* cubic LuCu5, biaxial ε∥ = +2%, (001) plane: LDA calculated Eg 0.00 eV
* GaIn2BN4 (Cm), at a pressure of 4 GPa: r2SCAN calculated Eg 0.67 eV
* AlB3N4 (P-4m2): r2SCAN calculated Eg 3.92 eV
* BaCaTi2O6 (barium calcium titanium oxide) (Fm-3m): B3LYP calculated Eg 3.66 eV